{"formula": "K3Nb(O2)4", "sg": "I-42m", "xc": "r2SCAN+rVV10", "cell volume per atom [Å3/atom]": 14.6}
{"formula": "sulvanite Cu3NbS4", "sg": "P-43m", "xc": "r2SCAN+rVV10", "energy release (−ΔE) on reactive uptake of O2 [eV per molecule]": 5.28, "O2 mass uptake (step 1) [%]": 4.9}
{"formula": "TiNbSi", "sg": "I4/mmm", "xc": "r²SCAN", "calculated density [g cm⁻³]": 5.92, "cohesion energy [eV/atom]": 5.92, "total density of states (TDOS) at EF [per eV per atom]": 0.59}
{"formula": "K2MgCl4", "sg": "I4/mmm", "xc": "r²SCAN", "r2SCAN electronic dielectric constant": 2.47}
{"formula": "LiLaTeF2", "sg": "R3m", "xc": "HSE06", "E_form [eV/atom]": -2.95}
{"formula": "Ca2ThAl6", "sg": "P6/mmm", "xc": "r²SCAN", "cell volume per atom [Å3/atom]": 22.8}
{"formula": "Pd2Sb", "sg": "Pnma", "xc": "r²SCAN", "E_form [eV/atom]": -0.39}
{"formula": "MnFe3", "sg": "P4/mmm", "xc": "r²SCAN", "E_form [eV/atom]": 0.07}